crystal	space group	system	theory	remark	γ_surf [J m-2]
ScCd3	P63/mmc	(0001) surface, 9.6 Å film	rev-vdW-DF2	doubtful: it includes the strain energy of another functional's geometry	0.97